compound, symmetry, functional, result
CaYZn2, "Fm-3m, No. 225", DFT (r2SCAN), absorption of a small sphere in water (400 to 700 nm) 19 μm²/μm³; absorption of a small sphere in water (700 to 1350 nm) 9.3 μm²/μm³
KTlB2Br8, "R-3, No. 148", hybrid DFT (HSE06), computed least direct gap 5.62 eV; computed band gap with spin-orbit coupling 4.90 eV; computed least direct gap with spin-orbit coupling 4.96 eV